Calculated properties

At the r²SCAN+SOC level, PbTiO3 [P4mm] shows a directionally averaged hole effective mass (harmonic mean) of 0.520 m₀.

At the DFT (r2SCAN) level, ordered SnZr0.5Hf0.5O3 [P4/mmm, tetragonal] (remark: doubtful) shows a directionally averaged hole effective mass (harmonic mean) of 0.425 m₀.

According to GLLB-SC, CdMg3S3Te [P3m1] (+2% biaxial strain in the (0001) plane) has a directionally averaged hole effective mass (harmonic mean) of 0.558 m₀.

According to DFT (PBE), K2TaSbO6 [Fm-3m] (remark: doubtful) has a directionally averaged hole effective mass (harmonic mean) of 1.394 m₀.

At the DFT (PBEsol) level, ordered ZnGe0.5Si0.5N2 [Pc, monoclinic] shows a directionally averaged hole effective mass (harmonic mean) of 0.706 m₀.

At the DFT (LDA) level, SnSiO4 [Cmmm] (+4.5% shear strain between [001] and [010]) shows a directionally averaged hole effective mass (harmonic mean) of 1.324 m₀, an E_strained − E_unstrained of 5.207 meV per atom and a shear stress of 3.836 GPa.

According to DFT (PBE), Ga2O3 [R-3c, rhombohedral] (in the Sc2O3 lattice) has a directionally averaged hole effective mass (harmonic mean) of 1.593 m₀.

According to PBE+D3, Mg3S2Se [R3] has a directionally averaged hole effective mass (harmonic mean) of 0.649 m₀.

At the DFT (PBEsol) level, ScK3F6 [Fm-3m, cubic] (in the K3GaF6 lattice) (remark: doubtful) shows a directionally averaged hole effective mass (harmonic mean) of 4.808 m₀.

According to DFT (PBE), ordered Mg0.25Zn0.75O [Pmm2, orthorhombic] (under uniaxial strain of +1.6% in the [100] direction) (remark: doubtful) has a directionally averaged hole effective mass (harmonic mean) of 0.623 m₀.

At the rSCAN level, YCl3 [P63/m, hexagonal] (at p = 3 GPa) (remark: doubtful) shows a directionally averaged hole effective mass (harmonic mean) of 2.040 m₀.

At the DFT (r2SCAN) level, MoHfGaAlO8 [Cm, monoclinic] (+2.4% (010) biaxial strain) (remark: doubtful) shows a directionally averaged hole effective mass (harmonic mean) of 5.972 m₀.

In the lab, SiC (6H, P63mc) shows a hole mass of 1 m_e (p-type, Hall measurements). According to DFT (r2SCAN), 21R-SiC (+2% (0001) biaxial strain) has a directionally averaged hole effective mass (harmonic mean) of 0.487 m₀.

At the PBE+D3(BJ) level, KAgGeS3 [P21] (remark: doubtful) shows a directionally averaged hole effective mass (harmonic mean) of 1.262 m₀.

At the rev-vdW-DF2 level, ordered HfS1.2Se0.8 [Cm, monoclinic] shows a directionally averaged hole effective mass (harmonic mean) of 0.542 m₀.

According to DFT (r2SCAN), NaBiTi2O6 [P4mm] has a directionally averaged hole effective mass (harmonic mean) of 0.516 m₀.

According to LAK, Zr2PbBaO6 [Pmm2, orthorhombic] (remark: doubtful) has a directionally averaged hole effective mass (harmonic mean) of 1.742 m₀.

According to DFT (PBEsol), ZnSr2H6 [I4/mmm, tetragonal] has a directionally averaged hole effective mass (harmonic mean) of 0.250 m₀.

At the DFT (PBEsol) level, ordered ZnS0.5Se0.5 [P-4m2, tetragonal] (+0.5% (001) biaxial strain) shows a directionally averaged hole effective mass (harmonic mean) of 0.267 m₀.

At the GLLB-SC level, spinel Y2CdS4 [Fd-3m] (-3% biaxial strain in the (001) plane) shows a directionally averaged hole effective mass (harmonic mean) of 0.654 m₀.

According to DFT (LDA), GaAl2N3 [Cm] (+0.75% biaxial strain in the (010) plane) has a directionally averaged hole effective mass (harmonic mean) of 0.664 m₀.

At the mBJ level, ZrLi8O6 [R-3, rhombohedral] shows a directionally averaged hole effective mass (harmonic mean) of 1.944 m₀.

At the PBE+D3(BJ) level, TaScCl8 [P2, monoclinic] (+4.5% [010]/[100] shear strain) (remark: doubtful) shows a directionally averaged hole effective mass (harmonic mean) of 2.170 m₀.

At the DFT (PBE) level, a sheet of PtPdS4 (+3% biaxial strain in its plane) (remark: doubtful) shows a directionally averaged hole effective mass (harmonic mean) of 1.003 m₀.

According to DFT (PBEsol), ZrAl2BaO6 [P21/m, monoclinic] has a directionally averaged hole effective mass (harmonic mean) of 1.472 m₀.

According to GLLB-SC, ordered TiPtGe0.5Si0.5 [R3m, rhombohedral] ((11-20) plane strained biaxially by +2%, remaining dimensions unchanged) has a directionally averaged hole effective mass (harmonic mean) of 0.656 m₀.

At the DFT (LDA) level, SnTiPbSrO6 [Pmm2, orthorhombic] shows a directionally averaged hole effective mass (harmonic mean) of 0.620 m₀.

According to DFT (PBE), ordered Al0.625In0.125Ga0.25Sb0.25As0.75 [Pm, monoclinic] has a directionally averaged hole effective mass (harmonic mean) of 0.292 m₀.

According to DFT (PBEsol), ordered Sn0.25Si0.75O2 [Pmm2, orthorhombic] has a directionally averaged hole effective mass (harmonic mean) of 1.386 m₀.

At the DFT (PBE) level, SnSi11 [C2, monoclinic] shows a directionally averaged hole effective mass (harmonic mean) of 0.209 m₀.

According to LDA+U, alpha-quartz GeO2 [P3221] (remark: doubtful) has a directionally averaged hole effective mass (harmonic mean) of 4.591 m₀.

According to PBE+D3(BJ), ordered Ge1.5Si1.5N4 [R3, rhombohedral] (remark: doubtful) has a directionally averaged hole effective mass (harmonic mean) of 1.528 m₀.